DFT results

Formula	Symmetry	Functional	Bulk modulus [GPa]
ScHfW3C5	Pmm2	r²SCAN	315
La2AgPO2	P3m1	r²SCAN	93
Gd2W3O12	Pbcn	r²SCAN	34
Y2BiO2	I4/mmm	r2SCAN+rVV10	79